Computed values

DFT-r2SCAN gives B2Os3Pu in #191 a plasma frequency of 3.34 eV, a rms Fermi velocity of 3.03 ×10⁵ m/s, a resistivity times mean free path of 14.3 ×10⁻¹⁶ Ω m², a lowest plasma frequency of 3.16 eV, a highest plasma frequency of 3.66 eV and a resistivity times mean free path along best axis of 12.0 ×10⁻¹⁶ Ω m².

r²SCAN+rVV10 predicts that HgIn6Te4 in #2 has a band centre from the Fermi level (filled shells, Te 5s) of -11.42 eV, an electrons per atom (filled shells, Te 5p) of 4.3 and a band centre from the Fermi level (filled shells, Te 5p) of -3.05 eV.